A sheet of SnSb2Te4 in R-3m (2 layers) was studied in SCAN, where its calculated band gap equals 0.4 eV.
Ge2Sn3Si3 in R3m, No. 160 was studied in SCAN (remark: doubtful: it includes the strain energy of another functional's geometry), where its heat of formation equals 0.2 eV/atom.
A slab model of the (110) surface of NiPtCoMn (thickness t ≈ 8 Å (ordered-cell indices), Fe substitution at the outermost Mn sites) was studied in DFT-r2SCAN, where its total magnetic moment per atom equals 1.6 μB/atom.
Within DFT-r2SCAN, Al5P4As in R3m, No. 160 is found to have an electron band mass of 0.33 m_e.